GeSi3 (space group P-4m2), +3.6% biaxial strain in the (100) plane, other dimensions held; DFT-PBE; strain-induced change in total energy 32.62 meV atom⁻¹; mean biaxial stress (tension positive) 6.318 GPa
hexagonal YVSe2Te2 (space group P-6m2); PBE+D3(BJ) (remark: not the ground state); magnetization M 0.28 μB per atom
rhombohedral IrNi3 (space group R-3m); SevenNet-0 (machine-learned potential); elastic stiffness c44 59.13 GPa; Poisson's ratio ν_H in the Hill approximation 0.362; aggregate compressional wave velocity V_P 5.251 km s⁻¹; polycrystalline transverse sound velocity 2.443 km s⁻¹; θ_D from elastic constants 356.6 K
trigonal In2GaSb3 (space group P3m1); DFT (LDA) (remark: doubtful: it includes the strain energy of another functional's geometry); formation energy per atom -0.07 eV/atom
GaAl2As3 (space group Imm2); DFT-PBEsol; lowest Γ-point phonon frequency excluding acoustic modes (imaginary reported as negative) 80.13 cm⁻¹; average electronic part of the relative permittivity 10.74; n_∞ (orientational average) 3.278
orthorhombic HfGeSi2O8 (space group P2221); DFT-PBEsol; mean atomic volume 10.4 Å³/atom
hexagonal ordered Sn0.5Ge0.5 (space group P63mc); GFN1-xTB (tight binding); relative total energy (R-3m phase taken as zero) -48.93 meV atom⁻¹
tetragonal La2PdZn (space group P4/mmm); PET-OMat-S (machine-learned potential); elastic stiffness c44 7.35 GPa; Poisson's ratio ν_H in the Hill approximation 0.398; aggregate compressional wave velocity V_P 3.041 km s⁻¹; polycrystalline transverse sound velocity 1.253 km s⁻¹; θ_D from elastic constants 142.7 K